monoclinic hafnia in P2<sub>1</sub>/c, No. 14, Ti interstitial defect, charge -1, spin 1/2, about C1 symmetry, nucleus: O with 1 Ti at 2.15 Å and 4 Hf at 2.15 to 2.27 Å, 2.15 Å from the atom with the most spin by r2SCAN on HSE06 geometries -> ¹⁷O quadrupole coupling constant 1.49 MHz, spin density integrated over the atom's Voronoi cell 0.004 electrons
sapphire (aluminum oxide), As on the Al site, charge +1, spin 1/2, about C3 symmetry, nucleus: O with 3 Al at 1.89 to 2.02 Å and 1 As at 2.00 Å, 2.0 Å from the atom with the most spin, mean of 3 alike by DD-PBE0 on HSE06 geometries (remark: this charge is never the stable one; the sign means little, as η is near 1) -> ¹⁷O quadrupole coupling constant 3.20 MHz
α-quartz silicon dioxide, vacancy–Mg complex (V<sub>O</sub>–Mg<sub>Si</sub>), charge +1, spin 1/2, about C1 symmetry, nucleus: O with 1 Si at 1.57 Å and 1 Mg at 1.80 Å, 3.14 Å from the atom with the most spin by r2SCAN on HSE06 geometries (remark: HSE06, which gave the structure, may spread the hole too far) -> ¹⁷O quadrupole coupling constant -2.32 MHz, spin density integrated over the atom's Voronoi cell 0.075 electrons
tetragonal SrTiO3 in I4/mcm, Al on Ti's site, charge +1, spin 1, about C1 symmetry, nucleus: O with 2 Ti at 1.90 to 2.04 Å and 2 Sr at 2.67 to 2.72 Å, 2.72 Å from the atom with the most spin, mean of 2 alike by r2SCAN on HSE06 geometries (remark: some of the distortion may be the host's own) -> ¹⁷O quadrupole coupling constant -1.30 MHz, spin density integrated over the atom's Voronoi cell 0.065 electrons